First-principles data

Compound & Symmetry & Case & Theory & Remark & ⁹¹Zr dipolar hyperfine term T (A∥ = a_iso + 2T) [MHz] \\
\hline
monoclinic ZrO2 & P21/c & Sb on Zr's site, charge 0, spin 1/2, about C1 symmetry, nucleus: Zr with 7 O at 2.05 to 2.28 Å, 3.89 Å from the atom with the most spin & PBEsol on HSE06 geometries & this charge is never the stable one; the isotropic part lacks core polarization & -1.45 \\